formula  space group  case  functional  remark  result
rhombohedral SiCl$_{3}$  R$\bar{3}$  under an applied pressure of 0.5 GPa  HSEsol  -  absorption edge at α = 10 μm⁻¹ 6.433 eV; spectral reflectance at 589 nm 7.336 %; optical constant n at 589 nm 1.743; imaginary refractive index (589 nm) 0.000; optical constant n at 193 nm 2.406; imaginary refractive index (193 nm) 0.123
triclinic BaAg$_{2}$SnTeS$_{2}$Se  P1  -  MS1  -  average volume per atom 29.3 Å³/atom
trigonal magnesium cadmium zinc telluride MgCd$_{4}$Zn$_{3}$Te$_{8}$  P3m1  -  MS-B86bl  doubtful: it includes the strain energy of another functional's geometry  E$_{form}$ -0.48 eV/atom
trigonal Sn$_{3}$TeS$_{3}$Se$_{2}$  P3m1  -  r2SCAN+D3(BJ)  -  DOS near E$_{F}$ (about ±0.2 eV) 0.137 states/eV per atom